LDA gives the (010) surface of FeAsTe (P21/c) (9.1 Å film) a computed energy gap of 0.00 eV.
HSE06 gives the (100) surface of BaAuAl2Ge (I4mm) (13.3 Å film) a computed energy gap of 0.00 eV.
HSE06 predicts that RhScSi<sub>3</sub>(100) surface (Cmmm, #65) (3.9 Å thick layer) has a computed energy gap of 0.00 eV.
GGA-PBEsol gives Al<sub>4</sub>Ni<sub>2</sub>PtIr(100) surface (I4mm, #107) (6.1 Å thick layer) a computed energy gap of 0.00 eV.
When BN (P63/mmc) is measured, the band gap is 5.96 eV (hexagonal, quasi-direct). HSE06 predicts that h-BN (P63/mmc) has a computed energy gap of 5.48 eV.
r2SCAN+SOC predicts that the (100) surface of RbCuF3 (I4/mcm) (11.8 Å film) has a computed energy gap of 0.00 eV.
HSE06 gives Ca<sub>8</sub>Sr<sub>4</sub>Ba(100) surface (C2/m, #12) (12.6 Å thick layer) a computed energy gap of 0.00 eV.
HSE06 gives Au<sub>5</sub>Co(101) surface (P4/mmm, #123) (11.1 Å thick layer) a computed energy gap of 0.00 eV.
HSE06 gives Sn<sub>2</sub>GaSb(110) surface (I-42d, #122) (6.7 Å thick layer) a computed energy gap of 0.00 eV.
As measured, Sc3Rh (phase not stated) has a band gap of 0 eV (a metal, no gap). HSE12s gives Sc3Rh (Pnma) a computed energy gap of 0.00 eV.
r²SCAN predicts that Cr<sub>2</sub>CoSe<sub>4</sub>(110) surface (C2/m, #12) (10.2 Å thick layer) has a computed energy gap of 0.00 eV.
HSE06 predicts that InYSe<sub>3</sub> (P2<sub>1</sub>/m, #11) has a computed energy gap of 2.28 eV.
r2SCAN+rVV10 gives a (110) slab of copper(II) molybdate (CuMoO<sub>4</sub>) (Cmcm, #63) (9.6 Å thick layer) a computed energy gap of 0.21 eV.
LDA gives Zn<sub>3</sub>MgSSe<sub>3</sub>(11-20) surface (P3m1, #156) (9.9 Å thick layer) a computed energy gap of 2.05 eV.
r²SCAN gives an isolated sheet of Sn<sub>3</sub>TaS<sub>8</sub> (C2/m, #12) (1-layer) a computed energy gap of 0.00 eV.
r2SCAN+D3(BJ)-ATM predicts that the (100) surface of AgCd2AlSe4 (I-42m) (6.0 Å film) has a computed energy gap of 1.57 eV.